{"formula": "β-Si3N4(0001) with 6.0 NH2 and 6.0 NH per nm²", "case": "reaction N-Zr(NEtMe)3* + NH3 → N-Zr(NH2)(NEtMe)2* + HNEtMe (co-reactant's ligand exchange; following N-H* + Zr(NEtMe)4 → N-Zr(NEtMe)3* + HNEtMe; the grafted Zr is bonded to one NH and one NH2 of the surface), 1.50 nm² cell", "xc": "RPBE//r2SCAN+rVV10", "remark": "r2SCAN+rVV10 missed its lab check on barriers", "activation barrier (from the adsorbed state) [eV]": 0.83, "transition-state energy (relative to the separated reactants) [eV]": 0.48, "reverse barrier (from the adsorbed products) [eV]": 0.25}
{"formula": "4H-silicon carbide", "case": "pair made of substitutional magnesium on the silicon site and a carbon-on-silicon antisite defect, 4H polytype, charge -2, on the Si site with 4 C at 1.88 to 1.89 Å, atom: Mg with 4 C at 2.08 to 2.12 Å, part of the defect", "xc": "r2SCAN ΔSCF", "remark": "such values missed their lab check, which had only other elements; the frozen core may make Mg's shifts 10 to 20% too large", "core-level Mg 2p binding-energy shift (relative to Mg on Si's site at charge -2) [eV]": 0.04, "initial-state part of the Mg 2p shift (relative to Mg on Si's site at charge -2) [eV]": 0.05, "final-state (screening) part of the Mg 2p shift (relative to Mg on Si's site at charge -2) [eV]": -0.01}
{"formula": "alpha-quartz germania", "case": "substitutional sulfur on the oxygen site, net spin 0 μB at charge +2 and 1 μB at charge +1, in a metastable form at charge +2", "xc": "DD-r2SCAN", "remark": "the same atoms are lower as another defect; a lower electronic state was found; one vibration describes it poorly; such values missed their lab check", "Huang Rhys factor (charge +2, from the geometry of charge +1)": 76, "effective phonon energy (charge +2, along the +2/+1 configuration coordinate) [meV]": 36, "Huang Rhys factor (charge +1, from the geometry of charge +2)": 200, "effective phonon energy (charge +1, along the +2/+1 configuration coordinate) [meV]": 16, "emission width at 0 K (electron capture at charge +2) [eV]": 0.61}
{"formula": "Hf-substituted GaN (P63mc, Ga-site dopant fraction 6.25%, dopant concentration 2.7×10²¹ cm⁻³)", "case": "periodic array of neutral dopants, at the undoped r2SCAN lattice, no spin-orbit coupling", "xc": "r²SCAN", "remark": "not checked against measurements", "number of free electrons per dopant": 1}
{"formula": "amorphous Al2O3 with 7.2 F per nm²", "case": "O atom (bonded to H and O; donating an H bond to F) of intact adsorbed H2O2, coverage 0.90 per nm²", "xc": "PBEsol ΔSCF on r2SCAN+rVV10 geometries", "remark": "its lab check passed, but had no case like this; one small patch, and a learned potential made the glass; the surface is metastable, as it has a lower form; a bond of the surface opens; less sure, as electrons probably drifted into a level that the hole pulls down", "core-level O 1s binding energy (from the vacuum level of the adsorbate-free surface, calibrated to one measured line) [eV]": 541.00, "core-level O 1s binding-energy shift (relative to the substrate's own line) [eV]": 3.26}
{"formula": "cubic yttria", "sg": "#206", "case": "substitutional antimony on the yttrium site, charge +1, spin 1/2, on the Y site with 6 O at a mean 2.28 Å, about C3 symmetry, nucleus: Y with 6 O at 2.23 to 2.40 Å, 3.52 Å from the atom with the most spin, mean of 3 alike", "xc": "HSE06", "remark": "this charge is never the stable one", "net spin on the atom (in its Voronoi cell) [electrons]": 0.006, "net d spin on the atom (in its PAW sphere) [electrons]": 0.004, "net f spin on the atom (in its PAW sphere) [electrons]": 0.001}
{"formula": "wurtzite AlN", "sg": "P63mc", "case": "Ti on Al's site, charge 0, spin 1/2, about Cs symmetry, nucleus: Al with 4 N at 1.87 to 1.90 Å, 3.13 Å from the atom with the most spin, mean of 2 alike", "xc": "HSE06", "remark": "the sign means little, as η is near 1", "quadrupole coupling eQVzz/h of ²⁷Al [MHz]": -1.71, "field-gradient asymmetry η": 0.93}
{"formula": "glassy Al2SiO5", "case": "reaction Al-O + HBr → Al-Br + H-O of one molecule with one Al-O bond, lowest found in a search over such bonds", "xc": "r2SCAN+rVV10", "remark": "this method missed its lab check on reaction energies; a learned potential made the glass; the search is unsure in glasses with a metal", "reaction energy (from the free gas and the empty glass, negative if favourable) [eV]": -0.88}
{"formula": "Ge4Se3S", "sg": "P-1", "case": "Si on Se's site, an ordered alloy, on the 2i site with 3 Ge neighbours at a mean 2.57 Å", "xc": "DD-RSH-CAM", "distance from the Si atom to its nearest neighbour, Ge (charge -1) [Å]": 2.47, "displacement of the Si atom from the lattice site (charge -1) [Å]": 0.20, "distance from the Si atom to its nearest neighbour, Ge (charge -2) [Å]": 2.47, "displacement of the Si atom from the lattice site (charge -2) [Å]": 0.07}
{"formula": "Cl-passivated Si(100)-2×1 (one Cl on every dimer atom) after Cl-to-F exchange at an areal density of 0.8 nm⁻²", "case": "recoil ejection of SiF from the surface, kick along the outward normal to the group SiF as a whole, which has 3 Si-Si bonds to the surface and whose Si lies 1.95 Å below the highest atom, 1.18 nm² cell at 0 K", "xc": "r2SCAN molecular dynamics", "remark": "not checked against measurements", "outward kinetic energy left to the SiF once it has escaped (estimated after a recoil of 8.288 eV) [eV]": 0.51, "outward kinetic energy left to the SiF once it has escaped (estimated after a recoil of 9.054 eV) [eV]": 1.74}
{"formula": "clean NiAl(110)", "case": "ordered monolayer of the thiol C11H24OS (R-SH → RS* + ½ H2, R = 11-hydroxyundecyl), 3.46 molecules per nm², 2 per cell", "xc": "rev-vdW-DF2", "remark": "this kind of calculation missed its lab check; such tilts were far too large", "mean tilt of the tails from the surface normal [degrees]": 54}
{"formula": "zirconium orthosilicate", "sg": "#141", "case": "pair made of an interstitial hydrogen atom and an interstitial hydrogen atom, charge +1, spin 1/2, about C1 symmetry, nucleus: Si with 4 O at 1.60 to 1.69 Å, 3.87 Å from the atom with the most spin", "xc": "HSE06", "remark": "this charge is never the stable one; the isotropic part lacks core polarization", "principal ²⁹Si hyperfine value (smallest in size) [MHz]": -7.18, "principal ²⁹Si hyperfine value (middle in size) [MHz]": -7.24, "principal ²⁹Si hyperfine value (largest in size) [MHz]": -8.68}
{"formula": "a-InZnO (In:Zn = 1:5)", "case": "H atom (neighbours Zn at 1.74 Å (which has 3 O), In at 2.00 Å (5 O); nearest O at 2.67 and 2.87 Å) at an O vacancy holding one H (charge +1; as H on metal; the missing O was bonded to 2 In and 1 Zn; nearest metals Zn at 2.0 Å, In at 2.1 Å, In at 2.5 Å, Zn at 2.8 Å and Zn at 3.2 Å)", "xc": "HSE06 on r2SCAN geometries", "remark": "such values missed their lab check, which had only other elements; a learned potential made the glass", "quadrupole coupling C_Q of ²H [MHz]": 0.057, "field-gradient asymmetry η": 0.17}
{"formula": "gaseous Co(CO)(NO)(NCMe)", "case": "name: (acetonitrile)(carbonyl)(nitrosyl)cobalt", "xc": "r2SCAN-D4//ωB97X-D3(BJ)", "remark": "not checked against measurements; the double hybrid and the other functionals disagree; the ion may have a lower form", "adiabatic electron affinity (the anion is rearranged) [eV]": 1.24}
{"formula": "Os-Al compound Os2Al3", "sg": "#139", "case": "freestanding [110]-oriented nanowire, 0.99 nm in diameter,, 25 atoms per repeat, as Al15Os10, 300 K, current along the wire", "xc": "r²SCAN", "remark": "not checked against measurements; partly reconstructed from the ideal cut; magnetic here, unlike the bulk, perhaps spuriously; functionals differ widely on its moments; another spin state competes", "ballistic conductance [G₀]": 3.00, "ballistic conductance per cross-sectional area [×10¹⁵ S/m²]": 0.299, "ratio to the bulk's ballistic conductance per area": 0.535, "ratio to the bulk's conductivity (at the same constant relaxation time)": 0.236, "share of the ballistic conductance in the majority spin channel [%]": 36}
{"formula": "niobium phosphide", "sg": "#109", "case": "substrate-free layer, 1.09 nm thick, parallel to the (112) plane, 10 atomic layers, unlike faces with the top one Nb-terminated, with 3.4 H atoms/nm² adsorbed in an ordered layer on the top face, 300 K, current along [11-1]", "xc": "PBEsol + non-self-consistent spin-orbit coupling on rescaled r2SCAN geometries", "remark": "not checked against measurements; functionals differ widely on its moments", "ballistic conductance per width [G₀/nm]": 2.49, "ballistic conductance per cross-sectional area [×10¹⁵ S/m²]": 0.178, "ratio to the bulk's ballistic conductance per area": 5.04, "ratio to the bulk's conductivity (at the same constant relaxation time)": 3.07, "ratio to the clean film's ballistic conductance (along the same crystal direction)": 1.07}
{"formula": "amorphous Ga2O3", "case": "O atom (neighbours Ga at 1.83 Å (which has 4 O), Ga at 1.93 Å (5 O), Ga at 1.97 Å (4 O); 3.03 Å from the defect) at an O vacancy (charge 0; the missing O was bonded to 3 Ga; nearest metals Ga at 1.4 Å, Ga at 1.7 Å, Ga at 2.3 Å, Ga at 3.3 Å and Ga at 3.4 Å), 1 eV broadening, energy scale calibrated to ZnO's measured peak", "xc": "r2SCAN with half a core hole", "remark": "not checked against measurements; a learned potential made the glass; includes a lasting rearrangement of the glass", "peak cross-section of the O K-edge absorption (the only peak) [Mb]": 1.39}
{"formula": "SrTiO3 perovskite", "case": "(110) film at 0% biaxial strain, space group R3c, pseudocubic axes a ≤ b", "xc": "PBEsol", "remark": "the same calculation in r2SCAN+rVV10 missed its lab check; functionals disagree on how polar it is; the cell is polar, so this may be a frozen ferroelectric's response; its symmetry isn't settled; r2SCAN+rVV10 missed a lab check of how strain shifts anatase's soft mode; omits the quantum motion that keeps real SrTiO3 non-polar", "soft-mode frequency along b [cm-1]": 27, "soft-mode share of the ionic permittivity along a": 0.30, "soft-mode share of the ionic permittivity along b": 0.30}
{"formula": "amorphous In-Ga-Zn-O (In:Ga:Zn = 3:1:2)", "case": "nearest metal to an H on metal at an O vacancy holding two H (charge 0)", "xc": "LAK ΔSCF on r2SCAN geometries", "remark": "not checked against measurements; a learned potential made the glass; some sites include a lasting rearrangement of the glass", "core-level Zn 2p binding-energy shift (relative to its element's mean in the defect-free film, mean over 5 sites where that is Zn) [eV]": -0.01, "core-level Zn 2p binding-energy shift (relative to its element's mean in the defect-free film, lowest of 5 sites where that is Zn) [eV]": -0.35, "core-level Zn 2p binding-energy shift (relative to its element's mean in the defect-free film, highest of 5 sites where that is Zn) [eV]": 0.52, "scatter (1σ) of the core-level Zn 2p binding-energy shift (over 5 sites where that is Zn) [eV]": 0.32}
{"formula": "Mg substituting for Rh at the Σ3 (111)[1-10] symmetric tilt grain boundary in RhAl with the CsCl structure", "case": "one solute atom per 0.61 nm²", "xc": "r²SCAN", "remark": "not checked against measurements; the solute relaxes over 1 Å off that site", "segregation energy from a substitutional site in bulk RhAl (negative if bound) (most stable site) [eV]": -1.44}
{"formula": "the gas-phase ligand exchange SnH2Cl2 + BH3 → SnH3Cl + BH2Cl", "xc": "transition-state theory with Eckart tunneling on ωB97M-V//ωB97X-D3(BJ)", "remark": "not checked against measurements; overstated, as the saddle lies below the reactants", "log10 of the rate constant in cm³ molecule⁻¹ s⁻¹ (100 °C, high-pressure limit)": -14.1, "log10 of the rate constant in cm³ molecule⁻¹ s⁻¹ (200 °C, high-pressure limit)": -13.9, "log10 of the rate constant in cm³ molecule⁻¹ s⁻¹ (300 °C, high-pressure limit)": -13.7, "log10 of the rate constant in cm³ molecule⁻¹ s⁻¹ (400 °C, high-pressure limit)": -13.6}
{"formula": "intermediate minimum on the potential energy surface for the gas-phase ligand exchange Al(C2H5)F2 + Zn(C2H5)2 → Al(C2H5)2F + Zn(C2H5)F", "case": "singlet, with both the old and the new bonds", "xc": "PW6B95-D3(BJ)//ωB97X-D3(BJ)", "remark": "not checked against measurements", "enthalpy at 298 K relative to the separated reactants [kJ/mol]": -79.1}
{"formula": "V_Ga near the interface of Al2O3 on Ga-terminated GaAs(001)", "case": "0.8 Å into the GaAs from interface 1, the upper cation-terminated (001) face of GaAs against Al2O3, at a site bonded to 2 As + 2 O", "xc": "HISS", "remark": "one site in one model; a metastable level in HSE06; includes a wider rearrangement of the stack; not converged with the cell's size; the same calculation in HSE06 missed its lab check", "transition level above valence band of GaAs (+1/0) [eV]": 0.49}
{"formula": "A-type lanthana", "case": "pair made of substitutional yttrium on the lanthanum site and substitutional aluminum on the lanthanum site, charge +1, spin 1/2, about C1 symmetry, nucleus: La with 7 O at 2.33 to 3.17 Å, 3.17 Å from the atom with the most spin", "xc": "HSE06", "remark": "a lower, rearranged state exists; the isotropic part lacks core polarization", "isotropic ¹³⁹La hyperfine coupling a [MHz]": -8.43, "axial ¹³⁹La hyperfine coupling b (A∥ = a + 2b) [MHz]": 2.02}
{"formula": "two-atom system of uncharged V and Zr in free space", "case": "lowest electronic state found, head-on collision, by centre-of-mass energy", "xc": "scalar-relativistic CCSD(T)", "remark": "not checked against measurements", "distance of closest approach (at 30 eV) [Å]": 1.248, "distance of closest approach (at 100 eV) [Å]": 1.016, "distance of closest approach (at 1000 eV) [Å]": 0.577, "distance of closest approach (at 3000 eV) [Å]": 0.3977}
{"formula": "TiSi2", "sg": "Cmcm", "case": "Bi migration by the vacancy mechanism, on Si's site, paired with a vacancy of Si, axes a < c < b", "xc": "PBEsol on r2SCAN geometries", "remark": "the same calculation in r2SCAN missed its lab check", "activation energy of diffusion at a fixed vacancy concentration [eV]": 0.18}
{"formula": "non-crystalline In2O3", "case": "O atom (bonded to 4 In; 3.07 Å from the defect) at an O vacancy with one H 3.3 Å away (charge -1; as H on metal; the missing O was bonded to 3 In; the metals nearest to the vacant site are In at 1.4 Å, In at 1.9 Å, In at 2.3 Å, In at 3.1 Å and In at 3.8 Å)", "xc": "LAK on r2SCAN geometries", "remark": "such values missed their lab check; a learned potential made the glass; metals trap two of the electrons, and in HSE06 such forms are almost never as stable as charge +1", "quadrupole coupling C_Q of ¹⁷O [MHz]": 2.71}
{"formula": "ordered Hf0.5Zr0.5O2", "sg": "#7", "case": "pair made of substitutional scandium on the hafnium site and substitutional scandium on the hafnium site, an ordered alloy, in its lowest form at each charge", "xc": "DD-r2SCAN", "remark": "not checked against measurements", "relaxation volume (charge 0) [Å³]": 3.6, "slope of the formation energy with tensile biaxial strain in the (001) plane (charge 0) [meV/%]": 4, "slope of the formation energy with tensile strain under uniaxial stress along [100] (charge 0) [meV/%]": 54}
{"formula": "α-cristobalite SiO2(101) with 4.9 single Si-OH groups per nm²", "case": "reaction O-Fe(C5H5)* + NH3 → O-Fe(NH2)* + CpH (co-reactant's ligand exchange; following O-H* + FeCp2 → O-Fe(C5H5)* + CpH; the grafted Fe is bonded to one O and one OH of the surface), 1.63 nm² cell", "xc": "ωB97M-V//r2SCAN+rVV10", "remark": "not checked against measurements", "adsorption energy before reaction (negative if bound) [eV]": -0.98, "reaction energy (from the separated reactants to the separated products) [eV]": 0.68, "reaction energy (from the separated reactants to the separated products, at the best site found) [eV]": 0.60, "reaction energy (from the separated reactants to the adsorbed products, before desorption) [eV]": -0.03, "desorption energy of the gaseous product [eV]": 0.71}
{"formula": "thermal Ir ALD (Ir(C2H4)2(acac) + O3) on Ir(211)", "case": "doses: 10 Pa for 2 s then 100 Pa for 10 s, with 5 s purges, acac: acetylacetonate", "xc": "a mean-field microkinetic model on optB88-vdW//rev-vdW-DF2 (worse than guessing on published processes)", "remark": "this model missed its lab check; every site acts as a step edge in the model; the model has no sink for the precursor's carbon, so any that stays limits growth; crowding rests on a rough rule", "lowest temperature of the ALD window (scanned from 50 to 400 °C) [°C]": 225}
{"formula": "P42/nmc tetragonal Hf0.5Zr0.5O2, Tb on 18.8% of cation sites, compensating O vacancies on 4.69% of O sites", "case": "stress-free, one quasi-random Hf13Zr13Tb6O61 cell", "xc": "HSE06", "remark": "not checked against measurements; the tetragonal cell is distorted, and is tetragonal only on average; nearer to cubic than to tetragonal", "shortest edge of the pseudocubic cell [Å]": 5.143, "middle edge of the pseudocubic cell [Å]": 5.152, "longest edge of the pseudocubic cell [Å]": 5.153}
{"formula": "reaction H2* + F* → HF* + H* on Al-terminated D023-ZrAl3(110)", "xc": "harmonic transition-state theory on rev-vdW-DF2", "remark": "this method missed its lab check on barriers; no saddle was found on the path", "log10 of the forward rate constant in s⁻¹ (200 °C, per site at unit coverages)": -5.4, "log10 of the forward rate constant in s⁻¹ (300 °C, per site at unit coverages)": -2.5, "log10 of the forward rate constant in s⁻¹ (400 °C, per site at unit coverages)": -0.5, "log10 of the backward rate constant in s⁻¹ (300 °C, per site at unit coverages)": 12.1}